{"compound": "TiO₂:Mg (rutile, 2 Mg_Ti + 2 V_O in 8 f.u.)", "system": "space group P1, lowest-energy configuration sampled, fully relaxed at zero pressure, a ≤ b in the parent rutile frame", "method": "PBEsol", "remark": "not checked against measurements; the rutile cell is probably only metastable; undoped rutile TiO2 comes out much too soft; includes local shifts around the defects", "mean polar displacement of Ti along a [Å]": 0.120, "mean polar displacement of Ti along b [Å]": 0.030, "mean polar displacement of Ti along c [Å]": 0.062, "ionic polarization from formal charges [μC/cm²]": 15.6}